Simulation summary

Within r2SCAN meta-GGA, Pt3Sn on top of a-SiO2 (remark: a learned potential made the glass) is found to have a Φ_m,eff of 4.716 eV, a vacuum WF of the gate electrode with the dielectric removed of 4.709 eV and a W_sep (unrelaxed) of 0.169 J/m^2.